Calculated properties

## RuSi₂(110) (Cmce)
band alignment in G0W0 (on r2SCAN's bands) results
ionisation energy by G0W0: 5.15 eV

## Mg2Zn (P63/mmc), (0001) surface
r²SCAN results
work function: 3.93 eV

## Bi₂Sb₂Te₇ (R3̄m)
r2SCAN+D4 results
net magnetic moment: 0.00 μB per atom

## BaRuO₄ (I4₁/amd)
r²SCAN results
net magnetic moment: 0.00 μB per atom

## Mg₅Cd₃Hf₃SnO₁₆ (P1)
r2SCAN+rVV10 results
formation energy: -2.77 eV per atom

## BeAlB₃O₇(311) (C222₁)
r²SCAN results
surface energy: 1.27 J/m²

## ScMnB₄ (Pbam)
r²SCAN results
net magnetic moment: 0.00 μB per atom

## Zn₃Ge₇P₆ (P4̄2m)
r²SCAN results
shear modulus: 55 GPa
Young's modulus: 133 GPa